Simulation summary

crystal & symmetry & system & theory & DOS near E$_{F}$ (about ±0.4 eV) [states/eV per atom] \\
\hline
rock-salt HfC & Fm$\bar{3}$m & Pd on the Hf site (PdHf), doped with 12.5% palladium & r2SCAN & 0.135 \\
rhombohedral V$_{2}$Ta$_{3}$Nb$_{2}$C$_{7}$ & R3m & O on the C site ($\mathrm{O_{C}}$) (site 3 of 7), doped with 14.3% oxygen & r2SCAN & 0.459 \\